DFT results

formula & system & theory & remark & shortest interfacial O-La bond, adsorbate O to substrate La [Å] & minimum O–O bond length, adsorbate to surface [Å] \\
\hline
atomic O adsorbed on fluorinated hexagonal La2O3(0001), with 15.0 F per nm² & adsorbate density 0.83 nm^-2 & r²SCAN+rVV10 & the clean slab may have lower forms; one of several forms of this termination; the surface is metastable, as it has a lower form; a bond of the surface opens & 2.49 & 1.48 \\